Simulation summary

Compound  Space group  Method  Formation energy [eV atom⁻¹]
YAu3Zn2  Pmmn  r2SCAN meta-GGA  -0.58
AgF<sub>8</sub>Ta  Cmcm  r2SCAN+rVV10  -2.53